RPBE//r²SCAN+rVV10 run on hydroxylated α-cristobalite SiO2(101) with 4.9 single silanols per nm², etch step (*NH)(*O)2SiF + HF(g) + H2O(g) → (*O)2SiF2···*NH2 + H2O(g) (HF adding across the Si-N back bond, with H2O as the proton's relay; NH in place of one of the site's O neighbours), surface unit cell of 1.63 nm² (remark: r2SCAN+rVV10 missed its lab check on barriers) finished: intrinsic activation energy (relative to the adsorbed reactant) = 1.22 eV, transition-state energy relative to the separated reactants = 0.70 eV, transition-state energy relative to the adsorbed products = 0.80 eV